| Compound | Space group | System | Functional | Remark | Result |
|---|---|---|---|---|---|
| Al₃V | I4/mmm, no. 139 | vanadium-on-Al antisite defect, Al 4d site, D0_22 structure | r2SCAN | it's magnetic in only some functionals | relaxation volume (256-site supercell) 1.5 Å³; distance from the defect atom to the nearest Al atom 2.65 Å; local magnetic moment of the V defect atom along the cell's 1.46 μB |
| gallium zinc oxide (amorphous, 2 Ga per 1 Zn) | - | O atom (neighbours Ga at 1.80 Å (which has 4 O), Ga at 1.89 Å (3 O), Zn at 1.95 Å (4 O); 2.62 Å from the defect) at an O vacancy (charge +1; the missing O was bonded to 3 Ga; nearest metals Ga at 1.7 Å, Ga at 2.4 Å, Zn at 3.3 Å, Zn at 3.4 Å and Ga at 3.5 Å) | r2SCAN | a learned potential made the glass; this form is never the stable one in HSE06 | net s spin on the atom (in its PAW sphere) 0.007 electrons; net p spin on the atom (in its PAW sphere) 0.067 electrons |
| AlPt | P2₁3, no. 198 | Al randomly substituted for Pt, 6.2 defects per 100 lattice sites, i.e. 12% of the Pt sublattice | r²SCAN on PBEsol geometries | - | rough share of the projected density of states at the Fermi level (on Al) 17 %; rough share of the projected density of states at the Fermi level (on Pt) 83 % |
| RhCl₃* on Rh(111) | - | - | rev-vdW-DF2 | this method missed its lab check on binding energies; some starts fell apart, so it may be short-lived | harmonic free energy of adsorption at 10 Pa (200 °C) -3.54 eV; harmonic free energy of adsorption at 10 Pa (300 °C) -3.27 eV; harmonic free energy of adsorption at 10 Pa (400 °C) -3.00 eV |
| twofold-coordinated N with a dangling bond (bonded to two Si) near the Si₃N₄/Si(001) interface | - | 1.6 Å into the amorphous Si3N4 from interface 2, total charge +1, reaction: N-H → bare N + H in a nearby bond | r2SCAN | one path at one site in one model; the atom ends bonded to another, not bare; a carrier stays in the bands, so the reacting atoms have another charge; only H's modes are counted, with one too many at the saddle; not checked against measurements | zero-point correction to the forward barrier (with hydrogen) -0.162 eV; zero-point correction to the forward barrier (with deuterium) -0.115 eV; zero-point correction to the reverse barrier (with hydrogen) -0.075 eV; zero-point correction to the reverse barrier (with deuterium) -0.053 eV; zero-point correction to the reaction energy (with hydrogen) -0.087 eV; zero-point correction to the reaction energy (with deuterium) -0.062 eV |
| NNb₂ | P3̄1m, no. 162 | Cu diffusion by exchange with a vacancy, occupying the Nb lattice site, associated with a missing Nb atom | r2SCAN | this method missed its lab check | activation energy of diffusion at a fixed vacancy concentration 2.66 eV |
| clean α-Al₂O₃(0001) slab | - | F atom (bonded to Mo; F-Mo 1.83 Å; one of 3 alike) of intact adsorbed MoF6, θ = 0.73 nm⁻² | HSE06 ΔSCF on r²SCAN+rVV10 geometries | not checked against measurements; partly dissociated, with a bond stretched by over 18%; at best metastable, as a reacted form is lower; a bond of the surface opens; less sure, as electrons probably drifted into a level that the hole pulls down | core-level F 1s binding-energy shift (relative to F bonded to Mo in gaseous MoF6) -2.53 eV |
| antipolar o-Hf₀.₅Zr₀.₅O₂ (Pbca) with 9.38% of cation sites occupied by Y and 9.38% by P | - | no applied stress, one SQS realization with cell contents Hf₁₃Zr₁₃Y₃P₃O₆₄ | LDA | not checked against measurements | shortest edge of the pseudocubic cell 4.997 Å; middle edge of the pseudocubic cell 5.100 Å; longest edge of the pseudocubic cell 5.240 Å |
| substrate-free ZrO₂ film with a thickness of 4 cation layers, cut parallel to the (011) plane of the polar Pca21 crystal | - | bulk P ∥ c, clean slab, +/− faces set by P as cut | r²SCAN+rVV10 | not checked against measurements; the film left that phase as it relaxed, and what it became depends on the search | effective coordination number in cation layer 1 (counted from the polarization's positive face) 5.6; effective coordination number in cation layer 2 (counted from the polarization's positive face) 6.4; effective coordination number in cation layer 3 (counted from the polarization's positive face) 6.4; effective coordination number in cation layer 4 (counted from the polarization's positive face) 5.6 |
| Si | - | Al in an interstitial position, charge +2, spin 1/2, about Td symmetry, nucleus: Si with 4 Si at 2.36 to 2.43 Å and 1 Al at 2.77 Å, 2.77 Å from the atom with the most spin, mean of 6 alike | HSE06 | - | net spin on the atom (in its Voronoi cell) 0.018 electrons; net s spin on the atom (in its PAW sphere) 0.003 electrons; net p spin on the atom (in its PAW sphere) 0.002 electrons; net d spin on the atom (in its PAW sphere) 0.002 electrons |
| BaAl2Si2 | Cmcm | r2SCAN structure, axes a < c < b | r²SCAN+SOC | - | mean Fermi velocity 5.77 ×10⁵ m/s |
| Al₃Ti | I4/mmm, no. 139 | substitutional Li impurity at the Al site, most stable of the symmetry-inequivalent sites | r2SCAN | not checked against measurements | solution energy (against bulk Li and bulk Al) 1.24 eV |
| Ta at the coincidence-lattice interface between Cu(111) and Si-terminated 3C-SiC(111) | - | 1 solute per 0.72 nm², 13:9 surface unit cell match, twist angle 13.9°, SiC strain -1.4% and -1.4% | r2SCAN | this method missed its lab check; an idealized interface, with no sites tried inside the SiC; the conductor would break within itself first | Rice-Wang change in the work of separation per solute atom (negative if embrittling) (solute on the Cu fracture surface) 0.79 eV; change in the work of separation per area (solute on the Cu fracture surface) 0.18 J/m² |
| single Cu adatom on the Ru_0.75Co_0.25 top layer of Ru(0001) | - | - | transition-state theory on r²SCAN+rVV10 with PBEsol's prefactor | not checked against measurements; the added element's arrangement is assumed; only a scale, as the barrier is under 3 kT | rate per path of hopping in the easiest direction (250 °C) 1.2e+11 s⁻¹; rate per path of hopping in the easiest direction (400 °C) 2.2e+11 s⁻¹ |
| reaction RhCl₂(OH)(g) + e⁻ → RhCl₂⁻(g) + OH(g) | - | - | PBE0-D3(BJ)//ωB97X-D3(BJ) | not checked against measurements; a ground state's spin is unsure | thermochemical threshold energy at 0 K -1.07 eV |
| single-silanol-terminated (101) surface of α-cristobalite SiO₂ with a hydroxyl density of 4.9 nm⁻² | - | etch step (*O)SiF3 + CH2F2(g) → *OCH2F + SiF4(g) (CH2F2 breaking the last Si-O back bond; once the site has reacted with 2 HF), supercell cross-section 1.63 nm² | HSE06-D3(BJ)//r²SCAN+rVV10 with a ωB97M-V cluster correction | r2SCAN+rVV10 missed its lab check on barriers | activation barrier (from the adsorbed state) 2.54 eV; transition-state energy (relative to the separated reactants) 2.21 eV; reverse barrier (from the adsorbed products) 2.62 eV |
| amorphous Si3N4 with 4.3 NH2 and 4.3 NH per nm² | - | reaction [C6H5O]* + MoO2Cl2 → Cl* + [C6H5O]MoO2Cl at a full inhibitor layer of phenol (bound by phenol → C6H5O* + H*; 1.7 per nm²), less one molecule per cell,, 1.16 nm² cell, gas at 10 Pa | transition-state theory on optB88-vdW//r²SCAN+rVV10 | not checked against measurements; its edge-sharing tetrahedra may be unusually reactive; one patch of a glass that a learned potential made; the slab has a lower form; with estimated vibrations | log10 of the rate constant of the reaction from the adsorbed state in s⁻¹ (400 °C) -2.0 |
| isolated system of one neutral silver atom and one neutral gold atom | - | lowest state identified, spin-unrestricted SCF | scalar-relativistic CCSD(T) | unlike r2SCAN's | net number of unpaired spins (1.2 Å apart) 0.00 |
| C-type O₃Y₂ | - | substitutional Sb impurity at the Y site, charge +2, on the Y site with 6 O at 2.28 Å, atom: Y with 6 O at 2.21 to 2.43 Å, 3.5 Å from the defect | r2SCAN | - | Bader charge of Y (ground state) 2.20 e; change in the Bader charge of Y (from the perfect crystal) 0.00 e |
| hybrid organosilica glass (SiCOH) with CH₂ substituted for one in four bridging oxygens (simulation cell Si₃₂C₁₆O₄₈H₃₂) | - | one CH4 molecule, energetically preferred site in one glass model, centered 2.69 Å from the nearest atom of the unperturbed network, closest approach H–H at 2.36 Å, guest at rest | r²SCAN+rVV10 | the glass is a bond-switching model | harmonic wavenumber of the guest with the glass held still (7th highest mode) 1320 cm-1; harmonic wavenumber of the guest with the glass held still (8th highest mode) 1310 cm-1; harmonic wavenumber of the guest with the glass held still (9th highest mode) 1300 cm-1; harmonic wavenumber of the guest with the glass held still (10th highest mode) 230 cm-1; harmonic wavenumber of the guest with the glass held still (11th highest mode) 150 cm-1; harmonic wavenumber of the guest with the glass held still (12th highest mode) 130 cm-1 |
| solid Si4O4Cl8 (SMILES Cl[Si]1(Cl)O[Si](Cl)(Cl)O[Si](Cl)(Cl)O[Si](Cl)(Cl)O1) | - | molecular crystal, space group P-1, 1 formula unit per primitive cell | r²SCAN+rVV10//rev-vdW-DF2 | the same calculation in rev-vdW-DF2 missed its lab check on differences between like compounds | static sublimation energy (no vibrations) 112.2 kJ/mol; sublimation enthalpy at 298 K 107.5 kJ/mol |
| the gas-phase dissociative electron attachment e⁻ + MoCl(PMe3)2 → Mo(PMe3)2 + Cl⁻ | - | - | B2GP-PLYP-D3(BJ)//ωB97X-D3(BJ) | not checked against measurements | thermochemical threshold energy at 0 K 1.55 eV |
| extra H atom at an interstitial site near the amorphous HfO₂/amorphous InGaZn₄O₇ interface | - | 2.7 Å into the amorphous HfO₂ from interface 1, bonded to 1 O in charge +1 and to 1 Ga + 1 Zn in charge -1, EF at the VBM of amorphous InGaZn₄O₇, vs. H₂ molecules | HISS | one site in one model; its depth differs with its charge; not checked against measurements | formation energy (charge -1) 4.27 eV |
| HfO₂(1̄11) (monoclinic, hydroxylated, 2.3 terminal OH nm⁻² + 2.3 bridging OH nm⁻²) | - | O atom (in C3H9HfO3; bonded to C and Hf) of the adsorbed product of the step O-H* + Hf(OMe)4 → O-Hf(OMe)3* + MeOH, θ = 0.76 nm⁻² | r²SCAN ΔSCF on r²SCAN+rVV10 geometries | not checked against measurements; the product may have lower forms | core-level O 1s binding-energy shift (relative to O bonded to C and Hf in gaseous Hf(OMe)4) -0.09 eV; initial-state part of the O 1s shift (relative to O bonded to C and Hf in gaseous Hf(OMe)4) 0.91 eV; final-state (screening) part of the O 1s shift (relative to O bonded to C and Hf in gaseous Hf(OMe)4) -1.00 eV |
| gas-phase dissociative ionization e⁻ + HfCl(OMe) → Hf(OMe)⁺ + Cl + 2 e⁻ | - | - | ωB97M-V//ωB97X-D3(BJ) | not checked against measurements; the spin-orbit correction may lower a closed shell slightly too much | thermochemical threshold energy at 0 K 11.35 eV |
| substrate-free Hf₀.₅Zr₀.₅O₂ film with a thickness of 6 cation layers, cut parallel to the (100) plane of the polar Pca21 crystal | - | pristine surfaces, applied biaxial strain -3%, c-axis polarization, Hf and Zr occupying alternate cation planes | r²SCAN+rVV10 | not checked against measurements | spacing between cation layers 1 and 2 (counted from the polarization's positive face) 2.723 Å; spacing between cation layers 2 and 3 (counted from the polarization's positive face) 2.701 Å; spacing between cation layers 3 and 4 (counted from the polarization's positive face) 2.693 Å; spacing between cation layers 4 and 5 (counted from the polarization's positive face) 2.702 Å; spacing between cation layers 5 and 6 (counted from the polarization's positive face) 2.735 Å |
| Al₃Lu | Pm3̄m, no. 221 | Al vacancy | r²SCAN + defect scattering theory | not checked against measurements | residual resistivity in the dilute limit 11.1 μΩ cm per at.% |
| interstitial H at the coincidence interface of NiAl(110) with Ru(0001) | - | most stable interstitial site, one solute atom per 0.93 nm², matched at 8:15 surface cells, rotated by 30°, Ru strained by -0.2% and -2.2% | r2SCAN | not checked against measurements; an idealized interface, with no sites tried inside the Ru | segregation energy from an interstitial site in bulk NiAl (negative if bound) -0.60 eV |
| Mo₃Si | Pm3̄n, no. 223 | - | PBEsol + non-self-consistent spin-orbit coupling on rescaled r²SCAN geometries | - | bulk density of states at the Fermi level 0.446 states/(eV atom) |
| polar orthorhombic (Pca21) Hf0.5Zr0.5O2 with Ge on 9.38% of the cation sites | - | stress-free, one quasi-random Zr15Hf14Ge3O64 cell, single domain, axis 1 the long one and 3 along the polarization as counted from fluorite | HSE06 | not checked against measurements; the polar phase is strongly distorted | elastic constant C44 78 GPa; elastic constant C55 20 GPa; elastic constant C66 89 GPa |
| CSi | F4̄3m, no. 216 | C recoil, 4 Si nearest neighbours, 184-atom supercell at 0 K, initial velocity ~3° from [110] and 33° from the vector to one of those neighbours, aimed to pass 0.2 Å from the C atom 3.1 Å ahead | r²SCAN molecular dynamics | not checked against measurements; from the kinematics of one head-on collision with a free atom | minimum Xe ion energy to give the threshold recoil (for any lasting damage) 77.2 eV; minimum electron energy to give the threshold recoil (for any lasting damage) 116 keV |
| gas-phase reaction H2O + Si(NH2)(OSiH3)3 → NH3 + Si(OH)(OSiH3)3 | - | second reactant: a molecular model of an amino group on oxide; surface modeled: silicon oxynitride | ωB97X-D3(BJ) | - | activation entropy at 298 K and 1 bar (from separated reactants, singlet path) -194.3 J/(mol K); zero-point contribution to the activation enthalpy (from separated reactants, singlet path) 18.2 kJ/mol |